DFT results

formula & system & functional & work function [eV] \\
\hline
Co₃PtNi₂ & slab model of the (100) surface, thickness t ≈ 11 Å (ordered-cell indices), Cu substitution at the outermost Ni sites & BEEF-vdW & 4.61 \\